Calculated properties

We ran DFT (PBEsol) on LuPt2B (space group P6222) and found that its magnetic moment is 0.00 μB/atom.
We ran r2SCAN+rVV10 on Cs2RbYBr6 (space group P21/c) and found that its magnetic moment is 0.00 μB/atom.
We ran r2SCANh on PbTi2O6 (space group P-31m) and found that its magnetic moment is 0.00 μB/atom.
When Rb2NiF5 (space group P4/mmm) is calculated with r2SCAN meta-GGA (remark: the magnetic order is undecided), the magnetic moment is 0.00 μB/atom.